First-principles data

DFT (PBEsol) run on InGa3Al2As6 (space group Pm, No. 6), neutral arsenic antisite on the gallium site (site 1 of 3), 48-atom supercell, referenced to the pure elements finished: defect formation energy = 1.81 eV
HSE06 hybrid DFT run on RbScGeCl6 (space group P312, No. 149) finished: computed smallest direct gap = 4.423 eV
r2SCAN meta-GGA run on TiW (space group I4/mmm, No. 139), hafnium replacing titanium (14-fold site), 1-in-16 replacement finished: lattice constant a = 4.513 Å, lattice constant c = 12.83 Å, mean distance from the doped site to its 14 nearest neighbours = 2.978 Å, change in volume per atom = 0.807 %
RS-DDH run on In3Al5N8 (space group Cm, No. 8) finished: computed widest gap near the Fermi level = 3.163 eV, computed gap between filled and empty levels = 3.163 eV
rev-vdW-DF2 run on InSbO3 (space group R-3, No. 148), isolated sheet, 3 layers thick finished: cleavage energy = 0.21 J/m²
DFT (PBEsol) run on Au5Zn2Al2 (space group C2/m, No. 12) finished: density of states within about 0.2 eV of the Fermi level = 0.252 states/eV per atom
r2SCAN+rVV10 run on MgIr4 (space group I4/m), (110) surface, 12.9 Å film finished: density of states within about 0.2 eV of the Fermi level = 0.757 states/eV per atom
r2SCAN meta-GGA run on Ba2Mg3In4Al (space group P-4m2, No. 115), cadmium replacing indium (site 3 of 3), 1-in-16 replacement finished: substitution energy = 0.45 eV